formula  system  theory  remark  work of cleaving inside the Ir, leaving its interfacial layer attached [J/m²]
the coincidence interface of Ir(111) with two sheets of graphene  matched at 13:16 surface cells, rotated by 13.9°, graphene strained by -0.5% and -0.5%  r²SCAN  not checked against measurements; an idealized interface  5.18
coincidence interface of Ir(111) with Al-terminated α-Al2O3(0001)  periodic interface cell with 3:1 surface cells, 30° between the lattices, Al2O3 strain -1.1% × -1.1%  RPBE  not checked against measurements; an idealized interface  4.07
coincidence interface of Ir(111) with TiN(001)  periodic interface cell with 16:11 surface cells, 4.3° between the lattices, TiN strain 3.6% × 0.3%  PBEsol  not checked against measurements; an idealized interface; the partner is strained, as a thick film wouldn't be; a lower structure may exist  4.49
the coincidence interface of Ir(111) with Ta-terminated WC-type TaN(0001)  matched at 16:13 surface cells, rotated by 13.9°, TaN strained by 2.7% and 2.7%  RPBE  not checked against measurements; an idealized interface  3.00
coincidence interface of Ir(111) with Ti(0001)  16:13 surface cells in registry, relative rotation 13.9°, titanium strained by 2.7% and 2.7%  r2SCAN+rVV10  not checked against measurements; an idealized interface; the interface's composition is only metastable  4.31